Calculated properties

crystal	space group	system	theory	remark	result
Sr₈Cu₇Pd	Amm2, no. 38	near configuration	BEEF-vdW	doubtful: it includes the strain energy of another functional's geometry	energy change ΔE on forming the pair from isolated defects 0.174 eV
MgLaSn	P63/mmc	-	r2SCAN-L	-	electronic density of states near the Fermi level (within about 0.4 eV) 0.347 states/eV per atom
Rb₂PtTe₂	C2/m, no. 12	-	GGA-PBEsol	-	calculated largest energy gap near the Fermi level 0.870 eV; calculated energy of the lowest unoccupied state relative to the highest occupied state 0.870 eV
MgPd₂Ga	P4/mmm, no. 123	neutral Ga antisite on the Mg site, simulation box of 32 atoms	mBEEF	-	electronic density of states near the Fermi level (within about 0.4 eV) 0.389 states/eV per atom